Calculated properties

(0 1 0)-oriented Cu3Co3Ta2 surface [Cm], d_slab = 5.4 Å by HSE → computed VBM–CBM gap 0.00 eV
KOsOCl4 [C2/m], sheet, 1 layer by HSE06+D3(BJ) → computed VBM–CBM gap 0.00 eV
HgRbBr3 [C2/m] by N12-SX → computed VBM–CBM gap 3.35 eV
(1 1 0)-oriented AgLaMgCa surface [P4mm], d_slab = 10.6 Å by mBEEF → computed VBM–CBM gap 0.00 eV